Compound	Method	Remark	Result
amorphous Si75Zr25 oxynitride with 7% N	r²SCAN+rVV10	a learned potential made the glass	density 3.098 g/cm³; Young's modulus 85.0 GPa; mean coordination of the cations 4.37; mean bond length 1.769 Å; formation energy -2.96 eV/atom
a-Sb-Se-S (32 at.% Se and 28 at.% S, balance Sb)	r²SCAN+rVV10	a learned potential made the glass	density 4.724 g/cm³; Young's modulus 18.8 GPa; mean coordination 2.51; mean bond length 2.574 Å; formation energy -0.210 eV/atom
amorphous zirconium hafnium tantalum oxide (Zr0.67Hf0.25Ta0.08O2.04)	r²SCAN+rVV10	a learned potential made the glass	density 6.732 g/cm³; Young's modulus 126 GPa; mean coordination of the cations 6.41; mean bond length 2.111 Å; formation energy -3.62 eV/atom
amorphous hafnium yttrium oxide (Hf0.73Y0.27O1.865)	r²SCAN+rVV10	a learned potential made the glass	density 8.241 g/cm³; Young's modulus 138 GPa; mean coordination of the cations 6.38; mean bond length 2.158 Å; formation energy -3.77 eV/atom